Calculated properties

Y2MgIn3 (space group Fmmm) by DFT-r2SCAN => nearest-neighbour Mg–In distance 2.80 Å, nearest-neighbour Y–In distance 3.34 Å
trigonal TiPdZn (space group P-3m1) by DFT-r2SCAN => nearest-neighbour Ti–Pd distance 2.57 Å, minimum Zn–Zn interatomic distance 2.68 Å
orthorhombic ordered V2Ga0.5Al0.5 (space group Cmmm) by DFT-r2SCAN => minimum V–V interatomic distance 2.52 Å, nearest-neighbour V–Al distance 2.69 Å, nearest-neighbour V–Ga distance 2.69 Å
Ba5In4Bi5 (space group P4nc) by r²SCAN+rVV10 => nearest-neighbour In–Bi distance 2.91 Å, nearest-neighbour Ba–Bi distance 3.47 Å
monoclinic KPu2O7 (space group Pm) by r²SCAN+U => nearest-neighbour Pu–O distance 1.77 Å, nearest-neighbour K–O distance 2.75 Å
monoclinic Zr2CoIrAs2 (space group Pm) by DFT-r2SCAN => nearest-neighbour Co–As distance 2.48 Å, nearest-neighbour Zr–Co distance 2.50 Å, nearest-neighbour Ir–As distance 2.60 Å
monoclinic PbTcO4F (space group C2/m) by r²SCAN+rVV10 => nearest-neighbour Tc–O distance 1.70 Å, nearest-neighbour Pb–F distance 2.26 Å
LuAg(SO4)2 (space group P21/m) by DFT-r2SCAN => nearest-neighbour S–O distance 1.46 Å, nearest-neighbour Lu–O distance 2.22 Å, nearest-neighbour Ag–O distance 2.30 Å
trigonal BaTi(PO4)2 (space group P-3m1) by DFT-r2SCAN => nearest-neighbour P–O distance 1.51 Å, nearest-neighbour Ti–O distance 1.93 Å, nearest-neighbour Ba–O distance 2.94 Å
Li2MgSi (space group P-43m) by DFT-r2SCAN => minimum Li–Li interatomic distance 2.50 Å, nearest-neighbour Li–Si distance 2.72 Å, nearest-neighbour Mg–Si distance 2.76 Å
monoclinic KLiWF6 (space group C2/c) by r²SCAN+U => nearest-neighbour W–F distance 1.95 Å, nearest-neighbour Li–F distance 1.97 Å, nearest-neighbour K–F distance 2.62 Å
tetragonal BaMg6Zn2 (space group P4/mmm) by DFT-r2SCAN => minimum Zn–Zn interatomic distance 2.65 Å, nearest-neighbour Mg–Zn distance 2.84 Å, minimum Mg–Mg interatomic distance 3.14 Å, nearest-neighbour Ba–Zn distance 3.56 Å
LiBiSe2 (space group R-3m) by DFT-r2SCAN => nearest-neighbour Li–Se distance 2.85 Å, nearest-neighbour Bi–Se distance 2.95 Å
Cs2PbMnBr6 (space group P-3m1) by r²SCAN+U+rVV10 => nearest-neighbour Mn–Br distance 2.72 Å, nearest-neighbour Pb–Br distance 2.98 Å, nearest-neighbour Cs–Br distance 3.82 Å
monoclinic Fr2AmB2O7 (space group C2/c) by DFT-r2SCAN => nearest-neighbour B–O distance 1.35 Å, nearest-neighbour Am–O distance 1.79 Å, nearest-neighbour Fr–O distance 3.09 Å
trigonal Rb3KOs2O8 (space group P-3m1) by DFT-r2SCAN => nearest-neighbour Os–O distance 1.77 Å, nearest-neighbour K–O distance 2.61 Å, nearest-neighbour Rb–O distance 2.69 Å
monoclinic Cs2GaAlSe4 (space group C2) by r²SCAN+rVV10 => nearest-neighbour Al–Se distance 2.40 Å, nearest-neighbour Ga–Se distance 2.41 Å, nearest-neighbour Cs–Se distance 3.74 Å
triclinic Sr13Pd2 (space group P-1) by DFT-r2SCAN => nearest-neighbour Sr–Pd distance 3.01 Å, minimum Sr–Sr interatomic distance 4.24 Å
CdH2I2 (space group I4/mcm) by r²SCAN+rVV10 => minimum H–H interatomic distance 0.75 Å, nearest-neighbour Cd–I distance 2.82 Å
orthorhombic V12IrSn3 (space group Pmmm) by DFT-r2SCAN => minimum V–V interatomic distance 2.25 Å, nearest-neighbour V–Ir distance 2.64 Å, nearest-neighbour V–Sn distance 2.73 Å
Rb2Ba3I8 (space group C2/m) by r²SCAN+rVV10 => nearest-neighbour Ba–I distance 3.39 Å, nearest-neighbour Rb–I distance 3.64 Å
tetragonal CaFeRuSi2 (space group I-4m2) by DFT-r2SCAN => nearest-neighbour Fe–Si distance 2.38 Å, nearest-neighbour Ru–Si distance 2.38 Å, nearest-neighbour Ca–Si distance 3.07 Å
monoclinic Li3Hg2PtO6 (space group C2/m) by DFT-r2SCAN => nearest-neighbour Pt–O distance 1.98 Å, nearest-neighbour Li–O distance 1.99 Å, nearest-neighbour Hg–O distance 2.37 Å
orthorhombic Ba2GeO4 (space group Pna21) by DFT-r2SCAN => nearest-neighbour Ge–O distance 1.75 Å, nearest-neighbour Ba–O distance 2.55 Å